First-principles data

compound  case  functional  remark  energy of the initial structure minus the summed energies of a lone neutral dangling bond, a gas-phase H2 molecule and a hole at the Si0.75Ge0.25 VB maximum [eV]  transition state (TS) energy with the zero set at the non-interacting neutral dangling bond, gas-phase H2 and Si0.75Ge0.25 valence-band-edge hole [eV]  E_final − [E(isolated DB⁰) + E(H2, gas) + E(h⁺ at Si0.75Ge0.25 VBM)] [eV]
Si₂O≡Si• defect at the SiO2/Si0.75Ge0.25(001) interface, Si0.75Ge0.25 pseudomorphic to Si  0.7 Å into the Si0.75Ge0.25 from interface 2, total charge +1, reaction: Si-H + H in a bond of the channel → bare Si + H2  DFT (r2SCAN)  one path at one site in one model; the H2 is bound to the site; the same calculation in HSE06 missed its lab check  -0.03  0.96  0.39